According to r2SCAN+rVV10, C₈H₉IO₂ (Cmc2₁, #36) has an elastic constant (C44) of 9.0 GPa, an elastic constant (C55) of 5.7 GPa and an elastic constant (C66) of 2.0 GPa.
At the r2SCAN+rVV10 level, MgZr₄Te₈ (C2/m, #12) shows an elastic constant (C11) of 91.4 GPa, an elastic constant (C12) of 24.6 GPa, an elastic constant (C13) of 19.3 GPa, an elastic constant (C22) of 90.5 GPa, an elastic constant (C23) of 20.2 GPa and an elastic constant (C33) of 57.8 GPa.